Simulation summary

Calculations on Sc2SbS [Pnma, orthorhombic] with derived from Eliashberg theory (on r²SCAN's linear response, with PBEsol's spin-orbit correction) yield a μ₀H_c(0 K) of 0 mT.
Calculations on Pd3Te2 [Cmcm, orthorhombic] with the bands' velocities (r²SCAN, with PBEsol's spin-orbit correction) yield a plasma energy ħω_p (r2SCAN) of 4.49 eV.
With PBEsol, we obtain for Ni4Ca3Si4 [Immm, orthorhombic] a magnetization M of 0.00 μB per atom.
With r²SCAN, with independent particles, we obtain for VCr2Te4 [C2/m, monoclinic] an imaginary part of the film's refractive index at 365 nm of 1.79 and a film refractive index at 365 nm of 2.85.
With r2SCAN, we obtain for CuAl2-type dichromium boride a current spin polarization (I_maj − I_min)/(I_maj + I_min) of 0.00 %, a smallest unscreened plasma frequency for any polarisation direction of 3.48 eV, a max. eigenvalue of the ω_p tensor of 5.31 eV, an electron mean free path–resistivity product λρ_0 of 9.2 10⁻¹⁶ Ω m², a (ρλ)_min (best transport axis) of 5.6 10⁻¹⁶ Ω m² and a ρλ along the worst axis of 13.5 10⁻¹⁶ Ω m².
With r²SCAN+U, we obtain for NaCo2(SeO4)2(OH)·H2O [Cm, monoclinic] a formation energy from the elements of -1.20 eV/atom.
Calculations on the Cu3Au-type Ir3Sc (110) surface with r2SCAN yield a surface energy of 2.48 J m⁻².
With r2SCAN, we obtain for RuInO4 [P21/c, monoclinic] a bulk elastic modulus of 200 GPa.
With a photodiode's simulation (drift-diffusion, with HSE06's gap and AMSET on r²SCAN's bands), we obtain for Hf3GeO8 [I-42m, tetragonal] a bandwidth-efficiency product (BEP) of 0.00 GHz and a QE at 193 nm of 0.00 %.
Calculations on B2 ZnSc [Pm-3m, cubic] with r2SCAN yield a bulk elastic modulus of 83 GPa.
Calculations on Ag5Pd3 [R-3m, rhombohedral] with r²SCAN+rVV10, from the optical spectrum yield a plasma frequency of the conduction electrons of 6.60 eV.
With r2SCAN, we obtain for Zn2AlO2N [Cmc21] an aa component of the lattice thermal conductivity tensor at 300 K (BTE with r2SCAN force constants) of 23.57 W/mK, a r2SCAN lattice thermal conductivity κ_L in the b direction at 300 K from the phonon Boltzmann equation of 26.60 W/mK, a c-axis κ_lat at 300 K from first-principles Boltzmann transport (r²SCAN) of 26.43 W/mK, a κ-weighted median phonon MFP (r2SCAN, BTE, 300 K) of 233.9 nm, an average LTC at 300 K excluding isotope scattering, from r2SCAN Boltzmann transport calculations of 26.85 W/mK and a four-phonon (4ph) share of scattering among the phonons responsible for heat transport at 300 K from the Peierls–Boltzmann equation in r2SCAN of 6.0 %.